DFT results

crystal & symmetry & system & lab value & method & remark & result \\
\hline
1T-PtS2 & P-3m1 & Fe substituting for Pt, 11.1% Fe & undoped PtS2 (P-3m1): band gap = 0.95 eV & r2SCAN0 & doubtful: the moment doesn't fit the electron count, so bands are partly filled on this k-mesh & calculated widest gap near the Fermi level 0.886 eV; calculated gap between filled and empty levels 0.000 eV; net spin moment of the cell 1 μB; largest spin moment on one atom 1.235 μB \\
CoBa$_2$Ge$_2$O$_7$ & #113 & neutral Co on the Ge site ($\mathrm{Co_{Ge}}$), 24-atom cell & - & RS-DDH & doubtful & calculated widest gap near the Fermi level 1.668 eV \\
Mo$_2$Se$_3$Te & - & As on the Se site ($\mathrm{As_{Se}}$) (site 2 of 3) in a sheet, 1 in 18 & - & PBEsol & - & calculated widest gap near the Fermi level 1.321 eV; calculated gap between filled and empty levels 0.000 eV \\
CoSc$_7$Br$_{12}$ & #148 & Se on the Br site ($\mathrm{Se_{Br}}$) (site 1 of 2), 4.17% Se & - & r2SCAN+rVV10 & - & calculated widest gap near the Fermi level 0.233 eV; calculated gap between filled and empty levels 0.233 eV \\
GaCr$_3$Zn$_2$Se$_8$ & #166 & neutral Se vacancy defect ($\mathrm{Vac_{Se}}$) (next to 3 Cr and 1 Zn), 28-atom cell & - & PBE0 & not the ground state; doubtful: the moment doesn't fit the electron count, so bands are partly filled on this k-mesh & calculated widest gap near the Fermi level 0.293 eV; calculated gap between filled and empty levels 0.000 eV; net spin moment of the cell 19.75 μB; largest spin moment on one atom 3.529 μB \\
Sr$_4$OCl$_6$ & #186 & neutral He interstitial ($\mathrm{He_{i}}$), 44-atom cell & - & TASK & - & calculated widest gap near the Fermi level 7.331 eV; calculated gap between filled and empty levels 7.331 eV \\
Ti$_2$MgCaO$_6$ & #146 & Cu on the Mg site ($\mathrm{Cu_{Mg}}$), 1 in 4 & - & PBEsol & - & calculated widest gap near the Fermi level 2.227 eV; calculated gap between filled and empty levels 0.000 eV \\
Sn2SiGeO8 & C2 & neutral Ge-on-Sn antisite, 24-atom cell & - & WC & - & calculated widest gap near the Fermi level 2.927 eV; calculated gap between filled and empty levels 2.927 eV \\
Rb2PdN2O4Cl2 & Cmce & - & - & RS-DDH & - & calculated widest gap near the Fermi level 4.359 eV; calculated gap between filled and empty levels 4.359 eV \\
2H-MoSe$_2$ & - & Y on the Mo site ($\mathrm{Y_{Mo}}$), 1 in 8 & undoped MoSe2 (P63/mmc): band gap = 1.1 eV (indirect) & LDA & doubtful: the moment doesn't fit the electron count, so bands are partly filled on this k-mesh & calculated widest gap near the Fermi level 0.298 eV; calculated gap between filled and empty levels 0.000 eV \\
Sn$_3$HfS$_6$Se$_2$ & #156 & neutral Sn interstitial ($\mathrm{Sn_{i}}$), 36-atom cell & - & r2SCAN50 & - & calculated widest gap near the Fermi level 0.875 eV; calculated gap between filled and empty levels 0.000 eV \\
YLaO$_3$ & #187 & N on the O site ($\mathrm{N_{O}}$), 1 in 18 & - & HISS & - & calculated widest gap near the Fermi level 3.333 eV; calculated gap between filled and empty levels 3.333 eV; net spin moment of the cell 1 μB; largest spin moment on one atom 0.781 μB \\
V$_2$Mg$_2$O$_7$ & #15 & neutral vanadium vacancy defect ($\mathrm{Va_{V}}$), 44-atom cell & - & HSEsol & - & calculated widest gap near the Fermi level 2.649 eV; calculated gap between filled and empty levels 2.649 eV; net spin moment of the cell 1 μB; largest spin moment on one atom 0.363 μB \\
ScYN$_2$ & #25 & - & - & mBEEF & - & calculated widest gap near the Fermi level 0.648 eV; calculated gap between filled and empty levels 0.648 eV \\
Al$_3$In$_5$Sb$_8$ & #38 & Se on the Sb site ($\mathrm{Se_{Sb}}$) (site 4 of 6), 1 in 16 & - & r2SCAN & - & calculated widest gap near the Fermi level 0.431 eV; calculated gap between filled and empty levels 0.000 eV \\
AgNCO & #11 & Pt on the Ag site ($\mathrm{Pt_{Ag}}$), 1 in 8 & - & r2SCAN+D3(BJ) & - & calculated widest gap near the Fermi level 2.625 eV; calculated gap between filled and empty levels 0.174 eV \\